Simulation summary

Calculations on the vacancy–silicon complex (VO–SiHf) in monoclinic hafnium oxide (P2₁/c) (charge state 0, 3-fold coordinated O site, C1 symmetry) with RPBE at r2SCAN's lattice yield a mean distance from Si to 2 O neighbours (for the defect's Si) of 1.738 Å.
With PBEsol at r2SCAN's lattice, we obtain for N on O's site next to Si on Ga's site in InGaZnO4 (P2/m) (Ga and Zn ordered in rows, charge +2, C1 symmetry) a mean distance from Si to 2 O neighbours (for the defect's Si) of 1.666 Å and a bond length N-O (at the defect) of 1.573 Å.